First-principles data

transition-state theory on rev-vdW-DF2//r²SCAN+rVV10 gives the reaction [C5H9O2]* + HfCp(NMe2)3 → NMe2* + [C5H9O2]Hf(C5H5)(NMe2)2* (HfCp(NMe2)3 = (cyclopentadienyl)tris(dimethylamido)hafnium) at a full inhibitor layer of pivalic acid (bound by tBuCOOH + OH* → C5H9O2* + H2O; 3.3 per nm²), less one molecule per cell, on amorphous HfO2 with 6.7 OH per nm² (1.19 nm² cell, gas at 10 Pa) (remark: not checked against measurements; an unconfirmed saddle; one patch of a glass that a learned potential made; with estimated vibrations) an activation energy for reaction out of the adsorbed state from the Arrhenius equation at 250 °C of 2.06 eV, a log10 of the rate constant from the adsorbed state in s⁻¹ at 250 °C of -10.4 and a log10 of the reaction probability per impingement at T = 250 °C of -22.0.

HISS gives Rh in an interstitial position in beta-N4Si3 (net spin 0 μB at charge -1 and 1 μB at charge -2) (remark: one charge is never the lowest (negative U); such barriers missed their lab check, and real ones can be far lower) a classical barrier to electron trapping by the defect in charge state -1, from configuration-coordinate curves of 0.18 eV.

transition-state theory on r²SCAN+rVV10 gives the reaction [C4H9O3P]H* + MoF6 → [C4H9O3P]MoF5* + HF at a full inhibitor layer of butylphosphonic acid (bound by BuPO3H2 + OH* → PC4H10O3* + H2O; 3.4 per nm²) on amorphous SiO2 film surface with an areal OH density of 4.1/nm² (1.45 nm² cell, gas at 10 Pa) (remark: not checked against measurements; from a constrained structure, not a true saddle; one patch of a glass that a learned potential made; the products lie above the transition state; the slab has a lower form; the top may be a constrained point on the way into the layer; with estimated vibrations) a log10 of the net rate per site in s⁻¹ at 250 °C, for this reaction in the absence of competing ones of -1.4, a log10 of the net rate per site in s⁻¹ at 400 °C, for this reaction in the absence of competing ones of -0.8 and a log10 of the net rate per site in s⁻¹ at 550 °C, for this reaction in the absence of competing ones of -0.4.

transition-state theory on PBE0-D3(BJ) predicts that the gas-phase reaction TiCpH(OMe)2 → TiCp(OMe) + MeOH (remark: not checked against measurements; the saddle lies below the separated products; the products need a change of spin) has a log10[k∞(200 °C)/s⁻¹] of -9.9, a log10[k∞(300 °C)/s⁻¹] of -5.7 and a log10[k∞(400 °C)/s⁻¹] of -2.7.

dielectric-dependent range-separated hybrid r²SCAN gives a freestanding buckled arsenene monolayer with one adsorbed Pt atom (remark: depends on the cell's size; a charge is only barely stable; such values missed their lab check) a (−1/−2) CTL above the VBM of 3.08 eV, a (−1/−2) CTL below the CBM of 0.00 eV and an ε(-1/-2) − E_vac of -3.21 eV.

r²SCAN ΔSCF predicts that a pair made of a Ge substitutional and an In substitutional in diamond cubic Si (charge -1, atom: Si with 3 Si at 2.33 Å and 1 In at 2.51 Å, 2.5 Å from the defect) (remark: such values missed their lab check; one k-point can split like atoms by about 0.3 eV; the frozen core may make Si's shifts 10 to 20% too large) has an EB(Si 2p) − EB(Si 2p, perfect crystal) of -0.83 eV, an initial-state term of ΔEB(Si 2p) (defective minus perfect crystal) of -0.78 eV and a core-hole screening component of the silicon 2p XPS chemical shift vs. the defect-free crystal of -0.05 eV.

transition-state theory on r²SCAN+rVV10 gives the reaction HBpin → C6H12BO2* + H* (by C-H scission; HBpin = pinacolborane) on bare ruthenium(0001) (1.01 nm² cell, gas at 10 Pa) (remark: this method missed its lab check on sticking probabilities; other bonds change too; with estimated vibrations) a log10 of the net rate per site in s⁻¹ at 150 °C, for this reaction in the absence of competing ones of 4.4, a log10 of the net rate per site in s⁻¹ at 250 °C, for this reaction in the absence of competing ones of 4.3, a log10 of the net rate per site in s⁻¹ at 350 °C, for this reaction in the absence of competing ones of 4.3 and a log10 of the net rate per site in s⁻¹ at 450 °C, for this reaction in the absence of competing ones of 4.2.

scalar-relativistic PBE0 predicts that an isolated system of one neutral fluorine atom and one neutral krypton atom (lowest electronic state found, relative to the separate atoms) (remark: not checked against measurements) has an interaction energy at a separation of 0.45 Å of 911.8 eV, an interaction energy at a separation of 0.5 Å of 678.3 eV, an interaction energy at a separation of 0.6 Å of 396.6 eV, an interaction energy at a separation of 0.7 Å of 235.2 eV, an interaction energy at a separation of 0.8 Å of 138.0 eV and an interaction energy at a separation of 0.9 Å of 81.39 eV.